Simulation summary

Task: estimate the PBEsol result for a neutral missing silicon atom (site 3 of 3) in tetragonal La2TiIr3Si4 in P-4m2, tetragonal (30-atom cell, from the pure elements).
Answer: defect formation enthalpy ΔH_f 2.76 eV

Task: estimate the vdW-DF2 result for trigonal ScTi15In4C8P4 in P3m1, trigonal.
Answer: density of states N(E) averaged over approximately E_F ± 0.4 eV 0.526 states/eV per atom